{"compound": "antipolar orthorhombic Hf0.5Zr0.5O2 (Pbca) with 6.25 cat.% Y, 3.12 cat.% Ge and charge-compensating oxygen vacancies (1.56% of O sites)", "system": "fully relaxed Zr15Hf14Y2GeO63 supercell, one special quasi-random structure", "method": "r2SCAN+rVV10", "effective CN of Ge": 5.7, "average bond length of Ge [Å]": 1.921, "effective CN of O": 3.3, "average bond length of O [Å]": 2.128}
{"compound": "ZrO2:Ge (Pca2₁, Ge on 6.25% of cation sites)", "system": "(001) layer biaxially strained by +2%, one Zr30Ge2O64 quasirandom cell, no configurational averaging", "method": "r2SCAN+rVV10", "effective CN of Ge": 5.2, "average bond length of Ge [Å]": 1.901, "effective CN of Zr": 6.2, "average bond length of Zr [Å]": 2.138, "effective CN of O": 3.1, "average bond length of O [Å]": 2.118}
{"compound": "Ge-doped polar orthorhombic (Pca2_1) ZrO2 with Ge on 6.25% of the cation sites and uncompensated vacancies on 1.56% of the O sites", "system": "fully relaxed Zr30Ge2O63 supercell, one special quasi-random structure", "method": "r2SCAN+rVV10", "effective CN of Ge": 4.1, "average bond length of Ge [Å]": 1.947, "effective CN of Zr": 6.5, "average bond length of Zr [Å]": 2.137, "effective CN of O": 3.2, "average bond length of O [Å]": 2.123}
{"compound": "antipolar orthorhombic (Pbca) Hf0.5Zr0.5O2 with Ge on 6.25% of the cation sites", "system": "clamped to the polar phase's (001) plane at -3% biaxial strain, in its own lowest orientation, one quasi-random Hf15Zr15Ge2O64 cell", "method": "r2SCAN+rVV10", "effective CN of Ge": 5.7, "average bond length of Ge [Å]": 1.944, "effective CN of Hf": 6.8, "average bond length of Hf [Å]": 2.128, "effective CN of Zr": 6.7, "average bond length of Zr [Å]": 2.140}